reaction Ru(PF3)5(g) + 3 CH3CH2I(g) + 15 H2(g) → Ru(s) + 3 C2H4(g) + 5 PH3(g) + 15 HF(g) + 3 HI(g) / r2SCAN+rVV10//rev-vdW-DF2 (remark: this method missed its lab check, putting depositions too far uphill) / reaction energy from total electronic energies 14.19 eV / Gibbs reaction energy at 200 °C, all gases at 1 bar each 8.27 eV / Gibbs reaction energy at 300 °C, all gases at 1 bar each 6.94 eV / Gibbs reaction energy at 400 °C, all gases at 1 bar each 5.65 eV
reaction MoO2Br2(g) + H2(g) → Mo(s) + O2(g) + 2 HBr(g) / RPBE//rev-vdW-DF2 (remark: this method missed its lab check, putting depositions too far uphill) / reaction energy from total electronic energies 5.60 eV / Gibbs reaction energy at 200 °C, all gases at 1 bar each 4.91 eV / Gibbs reaction energy at 300 °C, all gases at 1 bar each 4.77 eV / Gibbs reaction energy at 400 °C, all gases at 1 bar each 4.64 eV
the reaction Rh(C2H4)2(acac)(g) + 3/4 chd(g) → Rh(s) + 5/4 C6H6(g) + 2 C2H4(g) + 2 CO(g) + 11/4 H2(g), acac: acetylacetonate, chd: 1,3-cyclohexadiene / r2SCAN+rVV10//rev-vdW-DF2 (remark: this method missed its lab check, putting depositions too far uphill) / reaction energy from total electronic energies 3.77 eV / Gibbs reaction energy at 200 °C, all gases at 1 bar each -1.20 eV / Gibbs reaction energy at 300 °C, all gases at 1 bar each -2.07 eV / Gibbs reaction energy at 400 °C, all gases at 1 bar each -2.93 eV